Simulation summary

Titanium-site zirconium in Li$_{2}$Ag$_{2}$TiS$_{4}$ (space group #121) (substitution level 1/4) was studied in HSE06, where its substitutional energy equals -0.33 eV.
Within GGA-PBEsol, AuAgSb (110) (space group #216) (9.1 Å thin film) (remark: doubtful) is found to have an electronic DOS in a window of about ±0.2 eV centered on the Fermi energy of 0.388 states/eV per atom.
Within MACE-MPA-0 (machine-learned potential), PtNiAl2 (space group Fm-3m) is found to have a heat of formation of -0.81 eV per atom.
Cesium-site potassium in Cs$_{2}$Sb$_{2}$Al$_{2}$O$_{7}$ (space group #164) (substitution level 1/6) was studied in LDA (remark: doubtful: it includes the strain energy of another functional's geometry), where its substitutional energy equals 0.20 eV.
Pt substituting for Ir in V2Ru3Ir3 (space group P-6m2) (1 in 9) was studied in r²SCAN, where its electronic DOS in a window of about ±0.4 eV centered on the Fermi energy equals 0.978 states/eV per atom.
NbPt3 (space group I4/mmm) was studied in r²SCAN, where its electronic DOS in a window of about ±0.4 eV centered on the Fermi energy equals 0.510 states/eV per atom.
Within optB88-vdW, gallium-site zinc (next to 1 Ga and 3 Pt) in Y$_{3}$PtGa$_{3}$ (space group #2) (substitution level 1/12) (remark: doubtful: it includes the strain energy of another functional's geometry) is found to have a substitutional energy of 0.48 eV.
Within r²SCAN, calcium-site yttrium in Sr$_{2}$CaTaO$_{6}$ (space group #14) (substitution level 1/4) is found to have a substitutional energy of -4.34 eV.
Within HSE06, cobalt-site germanium in Heusler MnCo$_{2}$Si (space group #225) (substitution level 1/16) is found to have an electronic DOS in a window of about ±0.4 eV centered on the Fermi energy of 0.165 states/eV per atom, a spin polarization near E$_{F}$ of 74.22 %, a net spin magnetisation per cell of 45 μ_B and a max. atomic spin moment m$_{s}$ of 3.584 μ_B.
Within WC, Cs$_{2}$SrZn$_{2}$Se$_{4}$ (110) (space group #12) (12.2 Å thin film) (remark: doubtful: it includes the strain energy of another functional's geometry) is found to have an E$_{surf}$ of 0.42 J m⁻².
A neutral gallium vacancy in InGa$_{2}$Te$_{4}$ (space group #82) (35-atom simulation cell) was studied in r²SCAN (remark: doubtful: this method may have relaxed the cell to another structure than the given one), where its electronic DOS in a window of about ±0.4 eV centered on the Fermi energy equals 0.205 states/eV per atom.
A film, in (110) orientation, of TiRh$_{8}$ (≈11-Å-thick layer, film plane {100} in the underlying cubic frame, outermost Rh exchanged for Pt) was studied in BLYP, where its E$_{vac}$ − E$_{F}$ equals 4.95 eV.
Within HSEsol, Y$_{2}$ScAlN$_{4}$ (010) (space group #12) (4.9 Å thin film) is found to have a theoretical smallest valence-to-conduction band gap at the same k-point of 1.351 eV.
Silicon-site molybdenum in Mg$_{2}$SiO$_{4}$ (space group #36) (substitution level 1/6) was studied in r²SCAN (remark: doubtful: two programs disagree under PBEsol), where its max. atomic spin moment m$_{s}$ equals 1.150 μ_B.
AuBiAs (space group P213) was studied in r2SCAN+D3(BJ)-ATM, where its electronic DOS in a window of about ±0.4 eV centered on the Fermi energy equals 0.418 states/eV per atom.
Within GGA-PBEsol, half-Heusler ZrRuSb (110) (11.1 Å thin film) is found to have an E$_{vac}$ − E$_{F}$ of 3.95 eV.
HfScNbB$_{6}$ (space group #187) was studied in r²SCAN, where its cell volume per atom equals 9.6 A^3/atom.
Within r2SCAN+rVV10, a neutral manganese vacancy (6-fold site) in cubic Mn$_{7}$CdO$_{12}$ (40 atoms per supercell, pure elements as reference) is found to have a defect formation enthalpy ΔH$_{f}$ of 4.52 eV.
NdNi2P2 (space group I4/mmm) was studied in HSE06, where its electronic DOS in a window of about ±0.2 eV centered on the Fermi energy equals 0.227 states/eV per atom, its spin polarization near E$_{F}$ equals -3.58 % and its max. atomic spin moment m$_{s}$ equals 3.006 μ_B.
WPd8 (space group I4/mmm) was studied in GGA-PBEsol, where its heat of formation equals -0.14 eV per atom.
Aluminum-site germanium (14-fold site) in V$_{2}$Al$_{3}$ (space group #12) (with 5.56% germanium) was studied in r²SCAN (remark: doubtful: the average over energy may be far from the value at the Fermi level itself, and can even change the other way), where its electronic DOS in a window of about ±0.4 eV centered on the Fermi energy equals 0.409 states/eV per atom.
Ca$_{5}$Pd$_{4}$Au (space group #123) was studied in GGA-PBEsol (remark: doubtful), where its electronic DOS in a window of about ±0.2 eV centered on the Fermi energy equals 0.336 states/eV per atom.
Within r²SCAN, Co$_{2}$PtNi$_{3}$ (010) (space group #38) (6.4 Å thin film) is found to have a spin polarization near E$_{F}$ of -71.49 % and a max. atomic spin moment m$_{s}$ of 2.204 μ_B.
Within GGA-PBEsol, MgPb$_{3}$S$_{4}$ (11$\bar{2}$0) (space group #166) (6.1 Å thin film) is found to have an E$_{surf}$ of 0.61 J m⁻².
Within r²SCAN, CoPt$_{3}$Ni$_{3}$ (010) (space group #44) (9.0 Å thin film) is found to have an electronic DOS in a window of about ±0.2 eV centered on the Fermi energy of 0.960 states/eV per atom, a spin polarization near E$_{F}$ of -62.01 % and a max. atomic spin moment m$_{s}$ of 2.217 μ_B.
CsRbIn$_{2}$As$_{2}$O (space group #8) was studied in MACE-MPA-0 (machine-learned potential), where its heat of formation equals -0.76 eV per atom.
Rb$_{2}$VF$_{2}$Cl$_{4}$ (110) (space group #12) (11.2 Å thin film) was studied in HSEsol, where its CBM depth below vacuum equals 4.53 eV.
Within SevenNet-l3i5 (machine-learned potential), Hf4C2AsS (space group P-6m2) is found to have a lowest zone-centre optic mode frequency (negative when imaginary) of 59.37 1/cm.
Within GGA-PBEsol, Ga5AlNP5 (space group Pm) is found to have a theoretical width of the largest electronic gap close to E$_{F}$ of 0.213 eV and a theoretical electronic gap between occupied and empty levels of 0.213 eV.
Barium-site cesium (site 1 of 2) in Ba$_{2}$ZnO$_{3}$ (space group #15) (substitution level 1/8) was studied in GGA-PBEsol, where its substitutional energy equals 3.97 eV.
S substituting for O (next to 4 Ba and 2 Sr) in Ba3SrO4 (space group Cmmm) (6.25% S) was studied in HSE06, where its theoretical width of the largest electronic gap close to E$_{F}$ equals 3.426 eV and its theoretical electronic gap between occupied and empty levels equals 3.426 eV.
CuIn$_{3}$ (110) (space group #11) (10.6 Å thin film) was studied in r²SCAN, where its average nearest-neighbour interatomic distance equals 2.718 Å, its film thickness (nucleus to nucleus) equals 10.03 Å and its smallest interatomic separation equals 2.632 Å.